Calculated properties

Formula, Space group, Theory, Result
RaRhF6, R-3m, DFT (r2SCAN), ab-plane effective electron mass 25 m0; electron effective mass me* along the c direction 20 m0
SrAg5Zn7, Imm2, DFT (r2SCAN), shortest Zn–Zn distance 2.53 angstrom; Ag–Zn nearest-neighbor distance 2.63 angstrom; shortest Ag–Ag distance 2.73 angstrom; Sr–Zn nearest-neighbor distance 3.28 angstrom